DFT results

Q: What does DFT (PBEsol) give for Rb3AlF6 in I4/m?
A: The formation enthalpy is -3.2 eV per atom.

Task: estimate the MS-PBEl result for WPd in P4/nmm.
Answer: formation enthalpy 0.1 eV per atom

Q: What does r2SCAN meta-GGA give for Be2Zn2TeS3 in Cm?
A: The formation enthalpy is -0.8 eV per atom.

Task: estimate the HSE06 hybrid DFT result for CoNi5Si3 in Amm2 (remark: doubtful: it includes the strain energy of another functional's geometry).
Answer: formation enthalpy -0.5 eV per atom

Q: What does TM give for RuFe8 in I4/mmm (remark: doubtful: it includes the strain energy of another functional's geometry)?
A: The formation enthalpy is 0.2 eV per atom.

Task: estimate the MACE-MPA-0 (machine-learned potential) result for CsBe4As3 in P4/mmm.
Answer: formation enthalpy -0.2 eV per atom

Q: What does r2SCAN meta-GGA give for Hf4Co2NiIr in Pmm2?
A: The formation enthalpy is -0.5 eV per atom.

Task: estimate the r2SCAN meta-GGA result for LiRuS3 in R-3.
Answer: formation enthalpy -0.5 eV per atom